Computed values

With LDA, we obtain for BaLaCuSe4 in I4mm a cell volume per atom of 23.7 Å3/atom. Calculations on MgCdZn2Te4 in P-42m with mBEEF yield a heat of formation of -0.65 eV/atom. With r2SCAN+rVV10, we obtain for NbVMn2 in Fm-3m (remark: doubtful) an average electron speed at the Fermi level of 3.865 10⁵ m/s. With r2SCAN, we obtain for V2TaSn in Cmcm (on the lattice of Ti2TaSn) a density of states N(E) averaged over approximately E_F ± 0.2 eV of 0.882 states/eV per atom. With HSE06+BSE, we obtain for LiZnPSe4 in I-4 an exciton binding energy (lowest direct state) of 0.585 eV. With PET-MAD-S 1.6 (machine-learned potential), we obtain for Ag2ScInBr6 in R3 a Hill shear modulus of 6.62 GPa, an aggregate Young's modulus Y (VRH) of 18.39 GPa, a stiffness matrix element C11 of 38.26 GPa, a stiffness matrix element C12 of 24.56 GPa, a stiffness matrix element C13 of 21.62 GPa and a stiffness matrix element C33 of 35.83 GPa. Calculations on NbSi in Cmcm with HSE06 yield a calculated band gap E_g of 0.00 eV. Calculations on Pb5SSe3Te in I4mm (uniaxially strained by -2.25% along [001], zero transverse strain) with HSE06 yield a calculated lowest direct band-gap energy E_dir of 0.649 eV, a total energy per atom referenced to zero strain of 2.919 meV/atom and an applied uniaxial stress (σ > 0 for tension) of -1.543 GPa. Calculations on Li2AgPSe3S in Cm with PBEsol yield a heat of formation of -0.57 eV/atom. Calculations on AgZn2AlSe4 in I-42m with vdW-DF3-opt2 yield a cell volume per atom of 23.5 Å3/atom. Calculations on W2GaSi3 in P4mm with r2SCAN yield a heat of formation of -0.19 eV/atom. Calculations on MgPb5SSe5 in P2/m (+4.5% biaxial (001) strain at constant perpendicular cell length) with HSE06 yield a calculated band gap E_g of 1.06 eV. Calculations on SnGeSTe in Pmn2_1 with HSE06 yield a calculated band gap E_g of 1.03 eV. With r2SCAN, we obtain for Ga4AlBSb6 in P3m1 (remark: without LO-TO splitting) a highest phonon wavenumber at q = 0 (without LO–TO splitting) of 548 1/cm. Calculations on NiSn4 in I4/mmm (+2.4% biaxial (001) strain at constant perpendicular cell length) with SCAN yield a density of states N(E) averaged over approximately E_F ± 0.2 eV of 0.491 states/eV per atom. With optB88-vdW, we obtain for YScIn2N4 in R-3m (5 GPa) a calculated band gap E_g of 1.99 eV.